the polar orthorhombic Pca2_1 phase of HfO₂ with 12.5% of its cations replaced by Al plane by plane in adjacent planes normal to its a axis and 3.12% of its O sites vacant for charge compensation (no applied stress, Hf₂₈Al₄O₆₂ supercell, polarization reversed uniformly by way of the tetragonal phase) was studied in GGA-PBEsol (remark: not checked against measurements; the tetragonal structure is distorted), where its barrier height for polarization switching equals 50.8 meV per formula unit, its ΔE between final and initial polarization states, E_final − E_initial, with dopants kept on their original sites equals 18.6 meV per formula unit and its Ps along c (ΔP/2) equals 36.6 μC/cm2.